DFT results

the reaction Ir(CH2CHCH2)(CO)3* → Ir(CO)3* + CH2CHCH2* on Ir(111) precovered with 5.6 NH per nm², 1.61 nm² cell | harmonic transition-state theory on RPBE//rev-vdW-DF2 (remark: a bond is so stretched that an adsorbate may be little more than its pieces; a ligand is bound by another atom than usual; the layer rearranges into a higher form than its reference, and a lower one may exist; an adsorbed state may be short-lived; the layer has a lower arrangement that the search missed; the barrier may be far too high, as the path may not begin at the reactant's lowest pose; the search may have missed a lower arrangement of the layer; the barrier may be far too high, as the top wasn't joined to the reactant; no saddle, as the path falls straight to the products; may be too fast, as any rise to the separated fragments isn't counted) | log10 of the forward rate constant in s⁻¹ (200 °C): 1.4 | log10 of the forward rate constant in s⁻¹ (300 °C): 3.4 | log10 of the forward rate constant in s⁻¹ (400 °C): 4.7
CH3CH2OH adsorbate on Ru(0001) with a preadsorbed chd density of 1.9 nm⁻², 1.59 nm² cell, chd: 1,3-cyclohexadiene | optB88-vdW//rev-vdW-DF2 (remark: the same calculation in rev-vdW-DF2 missed its lab check on clean surfaces) | adsorption energy (negative if bound): -0.83 eV
Ru(cyclo[CH2CHCHCHCHCH])(CO)3 adsorbed on Al/Ru-terminated RuAl(110) | rev-vdW-DF2 (remark: a ligand is bound by another atom than usual) | shortest bond from adsorbate Ru to surface Al: 2.51 Å | shortest bond from adsorbate Ru to surface Ru: 2.82 Å | shortest bond from adsorbate C to surface Ru: 1.99 Å | shortest bond from adsorbate C to surface Al: 2.28 Å | shortest bond from adsorbate O to surface Ru: 2.26 Å | longest Ru-C bond length within the adsorbate: 2.42 Å
wurtzite AlN (P63mc), Be on Al's site next to C on N's site, charge 0 | r²SCAN | Bader charge of Al (one atom 4.1 Å from the defect's centre): 2.40 e
hydroxylated wz-ZnO(0001) (5.6 μ-OH nm⁻²), surface O atom (bonded to 2 Zn, and to Zn of the adsorbate; 0.3 Å above the adsorbate-free surface's top heavy atom) beside the adsorbed product of the step O-ZnEt* + OH → O-Zn(OH)* + Et (earlier: ZnEt2 binds at O-H and loses Et as C2H6), surface coverage 0.92 nm⁻² | r2SCAN on r2SCAN+rVV10 geometries (remark: the slab has an unscreened polarization field; the product may have lower forms) | Bader charge of O (ground state): -1.22 e | Bader charge of O (with the core hole, counting its charge): -0.77 e
B at the Σ13 (431)[-111] symmetric tilt grain boundary in bcc W, interstitial, 3.91 solute atoms per nm² | r²SCAN (remark: the solute changed the boundary's structure) | shortest B-W distance: 2.30 Å | shortest B-B distance: 2.74 Å | Bader charge of the B solute: -0.92 e | expansion normal to the boundary, relative to the clean one: 0.13 Å
amorphous In-Ga-Zn oxide (In:Ga:Zn = 2:1:3), O atom (neighbours Zn at 1.93 Å (which has 4 O), Zn at 1.95 Å (4 O), Zn at 2.00 Å (4 O), In at 2.22 Å (5 O)), defect-free, quenched sample 5 | HSE06 ΔSCF on r2SCAN geometries (remark: not checked against measurements; a learned potential made the glass) | core-level O 1s binding-energy shift (relative to its element's mean in the defect-free film): -0.28 eV
3C-SiC (F-43m), Fe substituting for Si, 3C polytype, charge -1, spin 5/2, about Td symmetry, nucleus: Si with 4 C at 1.88 to 1.89 Å, 4.35 Å from the atom with the most spin, mean of 6 alike | PBEsol on HSE06 geometries (remark: the isotropic part lacks core polarization) | isotropic ²⁹Si hyperfine coupling a: -0.17 MHz | axial ²⁹Si hyperfine coupling b (A∥ = a + 2b): -0.15 MHz